r²SCAN molecular dynamics gives the recoil ejection of Cl from the surface of initially bare Si(100), with buckled dimers (p(2×2)), then modified (added Cl: 5.1 per nm²) (kick along the outward normal to the Cl atom, which has 1 Cl-Si bond to the surface and is outermost, 1.18 nm² cell at 0 K, one trajectory after a recoil of 5.105 eV) a kinetic energy of Cl along the surface normal at t = 10.13 fs of 4.12 eV, a kinetic energy of Cl along the surface normal at t = 22.49 fs of 2.74 eV, a kinetic energy of Cl along the surface normal at t = 37.92 fs of 1.63 eV, a kinetic energy of Cl along the surface normal at t = 58.24 fs of 0.88 eV, a kinetic energy of Cl along the surface normal at t = 82.09 fs of 0.55 eV and a kinetic energy of Cl along the surface normal at t = 113.89 fs of 0.39 eV.